First-principles data

Within r2SCAN, a Ca₇Pd₂Au₂(010) slab (Imm2, orthorhombic) (film thickness 7.6 Å) is found to have a work function of 3.0 eV.
A lithium substitutional on cobalt in MnCo₂Ge (Fm3̄m, cubic) (1 out of 16) was studied in PBEsol, where its density of states within about 0.4 eV of the Fermi level equals 0.414 states/eV per atom, its net spin moment of the cell equals 38 μB and its largest spin moment on one atom equals 3.026 μB.
Within HSE06, an Au₈Sn(001) slab (I4/mmm, tetragonal) (film thickness 6.1 Å) is found to have a density of states within about 0.2 eV of the Fermi level of 0.238 states/eV per atom.
Within r2SCAN, K2HgGeI6 (R3) is found to have a lattice constant a of 8.307 Å and a lattice constant c of 23.20 Å.
La substituting for Ca in CaPd4P2 (P42/mnm) (1 in 4) was studied in r2SCAN+SOC, where its density of states within about 0.4 eV of the Fermi level equals 0.512 states/eV per atom.
a Sc₅Co₂In₄(100) slab (Pbam, orthorhombic) (film thickness 11.2 Å) was studied in HSE06, where its work function equals 3.6 eV.
The neutral molybdenum vacancy (next to 8 Nb) in Nb₇Mo₅ (Cmmm, orthorhombic) (24-atom supercell) was studied in r2SCAN+rVV10, where its density of states within about 0.4 eV of the Fermi level equals 0.838 states/eV per atom.
Within MACE-MPA-0 (machine-learned potential), BaLaCuS₃ (P2₁/m, monoclinic) (remark: without LO-TO splitting) is found to have a top optical phonon of 271 cm-1.
CoPd2 (C2/m) was studied in MEAM (force field), where its bulk modulus equals 244 GPa.
Neutral hydrogen in an interstitial position in MnPd₁₄Ga (P4/mmm, tetragonal) (32-atom supercell) was studied in LDA, where its density of states within about 0.4 eV of the Fermi level equals 1.178 states/eV per atom, its spin polarisation near the Fermi level equals 4.30 %, its net spin moment of the cell equals 9.905 μB and its largest spin moment on one atom equals 3.717 μB.
Within HSEsol, an isolated sheet of NbReS₄ (P1̄, triclinic) (2-layer) is found to have an ionization energy of 6.1 eV.
Within r2SCAN, a Ru₂CoCuAl₂(110) slab (P4/mmm, tetragonal) (film thickness 8.2 Å) is found to have a density of states within about 0.2 eV of the Fermi level of 0.914 states/eV per atom.